Q: What does DFT-HSE06 give for the (11-20) surface plane of NaCd4P3 [No. 166] (4.3 Å thick)?
A: The calculated smallest valence-to-conduction band gap at the same k-point is 1.241 eV.

Task: estimate the HSE06+D3(BJ) result for a two-dimensional crystal of Sn3Ge2S5Se5 [No. 8] (1L nanosheet).
Answer: calculated smallest valence-to-conduction band gap at the same k-point 1.208 eV